OFR2 gives SnTiS$_{4}$ (P2$_{1}$/c) a D(E) averaged from about 0.4 eV below to about 0.4 eV above E$_{F}$ of 0.355 states/eV per atom. HSE06 gives the Ti$_{\mathrm{Zr}}^{0}$ defect (site 3 of 3) in MoTiZr$_{3}$C$_{5}$ (Cm) (30-atom cell) (remark: doubtful: the cells may differ in a second way, such as a distortion that only some of them made, so their differences needn't come from the stated change) a D(E) averaged from about 0.4 eV below to about 0.4 eV above E$_{F}$ of 0.142 states/eV per atom. r2SCAN+SOC predicts that Ti4ZnGa11 (P4mm) has a D(E) averaged from about 0.4 eV below to about 0.4 eV above E$_{F}$ of 0.287 states/eV per atom. r2SCAN predicts that Ru2Al11Pb (P1) (far pair) (remark: doubtful: the average over energy may be far from the value at the Fermi level itself, and can even change the other way) has a D(E) averaged from about 0.4 eV below to about 0.4 eV above E$_{F}$ of 0.279 states/eV per atom. TASK gives the In$_{\mathrm{Tl}}$ defect in Tl$_{2}$AgPdCl$_{6}$ (I4/m) (1 in 6) a D(E) averaged from about 0.4 eV below to about 0.4 eV above E$_{F}$ of 0.233 states/eV per atom. mBEEF predicts that the S$_{\mathrm{Se}}$ defect (next to 2 Sn and 1 V) in a sheet of SnVSe$_{4}$ (12.5% S) has a D(E) averaged from about 0.4 eV below to about 0.4 eV above E$_{F}$ of 0.338 states/eV per atom, a spin polarization near E$_{F}$ of 60.28 %, a net spin magnetic moment per cell of 2.162 μB and a largest single-site spin moment (m$_{max}$) of 1.553 μB. r2SCAN+SOC predicts that the C$_{\mathrm{i}}^{0}$ defect in BiSn$_{2}$Pt$_{9}$ (P4/mmm) (24-atom cell) has a D(E) averaged from about 0.4 eV below to about 0.4 eV above E$_{F}$ of 0.471 states/eV per atom. r2SCAN gives Ag$_{2}$Pd$_{9}$Fe (P4/mmm) a D(E) averaged from about 0.4 eV below to about 0.4 eV above E$_{F}$ of 0.806 states/eV per atom, a spin polarization near E$_{F}$ of -26.54 % and a largest single-site spin moment (m$_{max}$) of 3.607 μB. HSE06 gives Ga$_{5}$ZnLa$_{6}$ (Immm) a D(E) averaged from about 0.4 eV below to about 0.4 eV above E$_{F}$ of 0.522 states/eV per atom. PBEsol predicts that the V$_{\mathrm{Ni}}^{0}$ defect in nickel (27-atom cell) has a D(E) averaged from about 0.4 eV below to about 0.4 eV above E$_{F}$ of 1.549 states/eV per atom, a spin polarization near E$_{F}$ of -63.87 %, a net spin magnetic moment per cell of 16.11 μB and a largest single-site spin moment (m$_{max}$) of 0.654 μB. r2SCAN gives Mg substituting for Al in Ti5Al2C3 (R-3m) (1 in 8) a D(E) averaged from about 0.4 eV below to about 0.4 eV above E$_{F}$ of 0.358 states/eV per atom. rev-vdW-DF2 predicts that the Zr$_{\mathrm{Nb}}$ defect (next to 2 Al and 12 Nb) in AlNb$_{8}$ (Fmmm) (12.5% Zr) has a D(E) averaged from about 0.4 eV below to about 0.4 eV above E$_{F}$ of 1.123 states/eV per atom. r2SCAN predicts that the V$_{\mathrm{Tl}}^{0}$ defect in NiCuTl$_{2}$F$_{6}$ (P4/mmm) (30-atom cell) (remark: not the ground state; doubtful) has a D(E) averaged from about 0.4 eV below to about 0.4 eV above E$_{F}$ of 0.318 states/eV per atom, a spin polarization near E$_{F}$ of -48.63 % and a net spin magnetic moment per cell of 9.995 μB. LDA predicts that the Vac$_{\mathrm{Ba}}^{0}$ defect in V$_{5}$Ba$_{2}$O$_{9}$ (P4/mmm) (32-atom cell) has a D(E) averaged from about 0.4 eV below to about 0.4 eV above E$_{F}$ of 0.403 states/eV per atom. BLYP predicts that S substituting for As in CdSnGePAs (P1) (1 in 7) has a D(E) averaged from about 0.4 eV below to about 0.4 eV above E$_{F}$ of 0.136 states/eV per atom. PBEsol gives the Hg$_{\mathrm{Ga}}$ defect (5-fold site) in Ga$_{3}$Pt$_{4}$La$_{2}$Si (C222) (1 in 9) a D(E) averaged from about 0.4 eV below to about 0.4 eV above E$_{F}$ of 0.504 states/eV per atom. PBEsol gives Ag$_{2}$CuSn$_{3}$ (R$\bar{3}$c) a D(E) averaged from about 0.4 eV below to about 0.4 eV above E$_{F}$ of 0.366 states/eV per atom, a maximum phonon frequency at Γ (simulation cell) of 205.6 1/cm and a SnCu–SnAg mixing energy (P63/mmc endmembers as reference) of 26.43 meV per atom. r2SCAN gives Al substituting for Fe (next to 4 Fe, 4 Ni and 4 Pt) in Fe3CoPt2Ni2 (Pmmm) (1 in 12) a D(E) averaged from about 0.4 eV below to about 0.4 eV above E$_{F}$ of 0.536 states/eV per atom, a spin polarization near E$_{F}$ of -52.38 %, a net spin magnetic moment per cell of 49.6 μB and a largest single-site spin moment (m$_{max}$) of 3.225 μB. TM gives GaAlSr$_{4}$Te$_{8}$ (Pm) a D(E) averaged from about 0.4 eV below to about 0.4 eV above E$_{F}$ of 0.080 states/eV per atom. LDA gives Al$_{4}$Pt$_{7}$Pd$_{5}$ (Amm2) a D(E) averaged from about 0.4 eV below to about 0.4 eV above E$_{F}$ of 0.575 states/eV per atom. PBEsol predicts that vanadium aluminum carbide MAX phase (P6$_{3}$/mmc) has a D(E) averaged from about 0.4 eV below to about 0.4 eV above E$_{F}$ of 0.537 states/eV per atom. r2SCAN+SOC predicts that the Pt$_{\mathrm{Cu}}$ defect in Cu$_{2}$AgO$_{4}$ (C2/c) (1 in 8) has a D(E) averaged from about 0.4 eV below to about 0.4 eV above E$_{F}$ of 0.357 states/eV per atom. PBEsol gives the Ga$_{\mathrm{Sn}}$ defect in Sn$_{2}$CuPd$_{9}$ (P4/mmm) (1 in 4) a D(E) averaged from about 0.4 eV below to about 0.4 eV above E$_{F}$ of 0.828 states/eV per atom. BLYP predicts that SnNiBaGe$_{2}$ (Fmm2) has a D(E) averaged from about 0.4 eV below to about 0.4 eV above E$_{F}$ of 0.422 states/eV per atom.